First-principles data

Crystal  Space group  Functional  Result
ordered Hf$_{0.8}$Zr$_{0.2}$S$_{1.6}$Te$_{0.4}$  #156  r2SCAN+rVV10  average DOS within approximately ±0.4 eV of the Fermi level 0.220 states/eV per atom; modulus of rigidity (Hill average) 23.38 GPa; E$_{Hill}$ 57.20 GPa; elastic modulus C$_{11}$ 123.2 GPa; elastic modulus C$_{12}$ 23.22 GPa; elastic modulus C$_{13}$ 9.51 GPa
BiSb3As4Se4  Cm  vdW-DF2  atomic volume 31.7 Å³ per atom